[r2SCAN meta-GGA] Co3Sn4 (#166): computed E_gap = 0.00 eV
[PET-OMat-S+D3(BJ) (machine-learned potential)] chalcopyrite AgAlS2, (100) biaxial strain, ε = -1%: energy relative to the unstrained structure = 0.794 meV atom⁻¹, avg. in-plane stress (+ = tension) = -0.618 GPa
[SevenNet-l3i5 (machine-learned potential)] Al4ZrNbO10 (#38): E_form = -2.88 eV per atom
[DFT (PBEsol)] Nb4Ga3 (#191), -0.5% axial strain in the [1-100] direction: cell volume per atom = 16.0 Å^3/atom
[HSE06 hybrid DFT] Ti6O (#162), +2% axial strain in the [0001] direction: near-Fermi-level density of states (DOS, window half-width ≈ 0.2 eV) = 0.477 states/eV per atom
[DFT (PBEsol)] Ta7Fe (#139): computed E_gap = 0.00 eV
[r2SCAN meta-GGA] SnBrCl (#65): cell volume per atom = 34.1 Å^3/atom
[MACE-MPA-0 (machine-learned potential)] Cd2CuHgTe4 (Pmm2): G_H = 12.24 GPa, E_VRH = 33.16 GPa, frequency of the highest optical mode at Γ in the computed cell = 141.8 cm⁻¹, Poisson's ratio from the Hill-averaged bulk and shear moduli = 0.355, polycrystalline longitudinal sound velocity = 2.991 km s⁻¹, polycrystalline transverse sound velocity = 1.419 km s⁻¹
[DFT (PBEsol)] cubic perovskite KNiF3: largest local spin magnetic moment μ_spin = 1.500 μB; vs experiment: ordered moment = 2.2 μB (cubic, for Ni, 4.2 K)
[DFT (PBEsol)] La3Pd2 (#139): volumetric mass density = 8.250 g/cm3, mean nearest-neighbour (NN) spacing = 3.087 angstrom, lattice parameter along the a axis = 3.690 angstrom, unit cell dimension c = 18.61 angstrom, mean distance d_avg of the 8 nearest atoms from the Pd site = 3.125 angstrom
[MVS] AgCoNi2 (#44): near-Fermi-level density of states (DOS, window half-width ≈ 0.2 eV) = 1.173 states/eV per atom, mean Fermi speed = 2.353 10⁵ m/s, spin polarization P close to the Fermi level = -76.69 %, largest local spin magnetic moment μ_spin = 1.974 μB
[PBEsol+D3(BJ)] AuS (P21/c): cell volume per atom = 18.6 Å^3/atom